[r²SCAN+rVV10] ScGe2BiSe5 (space group No. 160) (remark: doubtful: the result may have an error that comes from the set-up or the analysis): mean distance from the Se site to its first shell of neighbours = 2.768 Å
[DFT (LDA)] Hf4ZrRh (space group P4/mmm), +1% uniaxial strain along [001]: reflectance at 589 nm = 55.37 %, refractive index at 589 nm = 3.308, extinction coefficient at 589 nm = 3.330, refractive index at 193 nm = 1.194, extinction coefficient at 193 nm = 2.276
[DFT-PBEsol] FeCo5Ga4 (space group No. 123): volume = 11.4 Å³ per atom
[WC] LuNbO4 (space group No. 141) (remark: doubtful: it includes the strain energy of another functional's geometry): formation energy = -3.09 eV per atom
[r²SCAN+rVV10] Hf4Se2TeS5 (space group Cm): calculated band gap = 0.70 eV
[DFT-r2SCAN] Zn3Cu3S5Se (space group No. 1): formation energy = -0.55 eV per atom
[DFT-r2SCAN] TiNiCu2 (space group No. 216): density of states within about 0.2 eV of the Fermi level = 0.784 states/eV per atom, mean Fermi velocity = 3.538 10⁵ m/s, shear modulus (Hill average) = 38.09 GPa, Young's modulus (Hill average) = 106.5 GPa, energy relative to the P4/nmm structure = 31.30 meV/atom, Poisson's ratio (Hill average) = 0.397
[DFT-PBEsol] AgCo2Sn4 (space group No. 166): volume = 19.1 Å³ per atom
[RPA@r²SCAN] Ni3ZnAl2 (space group P4/mmm): formation energy = -0.50 eV per atom
[DFT-r2SCAN] Sr4ZnSi3 (space group No. 25): density of states within about 0.2 eV of the Fermi level = 0.391 states/eV per atom
[SCAN] Hf2Zr2O (space group No. 123) (remark: doubtful: it includes the strain energy of another functional's geometry): formation energy = -1.21 eV per atom
[vdW-DF3-opt2] BaSrHfS4 (space group No. 65), under biaxial strain of +0.5% in the (001) plane (remark: doubtful): electron effective mass = 0.25 electron masses
[PET-OMAD-S (machine-learned potential)] Pd7Al (space group No. 139): lowest optical phonon at the zone centre (negative if imaginary) = 100.7 cm⁻¹
[DFT-HSE06] Mg2CuGaSe4 (space group I-4), at 6 GPa: lattice constant a = 5.621 Å, lattice constant c = 11.21 Å, density = 4.668 g/cm³, mean distance to the nearest neighbour = 2.402 Å, shortest distance from Mg to its first shell of neighbours = 2.485 Å, longest distance from Mg to its first shell of neighbours = 2.502 Å
[DFT-HSE06] NbAg2 (space group No. 191) (remark: doubtful): elastic constant C33 = 375.0 GPa
[DFT-r2SCAN] Ba4AsS3 (space group Pm-3m): bulk modulus = 41 GPa
[MACE-MPA-0 (machine-learned potential)] TiCuNi3Al (space group No. 38): formation energy = -0.41 eV per atom
[OFR2] Ca2VCrF10 (space group No. 2), at p = 6 GPa: calculated band gap = 0.79 eV
[DFT-r2SCAN] Ti3SiO (space group Cmcm): volume = 13.0 Å³ per atom
[PET-OMat-S (machine-learned potential)] SrCaNI (space group No. 166) (remark: without LO-TO splitting): highest zone-center phonon = 421 cm⁻¹
[DFT-r2SCAN] CaCu5As4 (space group No. 164): formation energy = -0.19 eV per atom
[DFT (LDA)] HfZr7C4P (space group No. 160): density of states within about 0.4 eV of the Fermi level = 0.435 states/eV per atom
[DFT-r2SCAN] Al3NbO7 (space group No. 62) (remark: doubtful): electron effective mass = 2.81 electron masses
[HSEsol] MgPd2Zn (space group No. 225): calculated band gap = 0.00 eV
[DFT-HSE06] Na3GaI4 (space group I4/mmm), +3% uniaxial strain along [110]: mean transverse strain = -0.865 %
[DFT-PBEsol] Hf2Nb3CrN6 (space group P3m1): volume = 10.4 Å³ per atom
[DFT-r2SCAN] Ti10B5CSi4 (space group No. 6), ε_[100] = -0.5%, uniaxial: volume = 13.3 Å³ per atom
[r²SCAN+D3(BJ)] C2H6Br5SeTa (space group No. 36), at p = 4 GPa: lowest optical phonon at the zone centre (negative if imaginary) = -41.54 cm⁻¹
[r²SCAN+D3(BJ)-ATM+SOC] BaSr2Mg3O6 (space group No. 5), strained +4.5% in shear between [100] and [010]: calculated smallest direct gap = 3.857 eV
[DFT-HSE06] ScCrW4 (space group No. 8): density of states within about 0.2 eV of the Fermi level = 0.545 states/eV per atom
[rev-vdW-DF2] Ta2WVS8 (space group No. 44): volume = 18.5 Å³ per atom
[DFT-PBEsol] InGa2Al3N6 (space group No. 156): formation energy = -0.91 eV per atom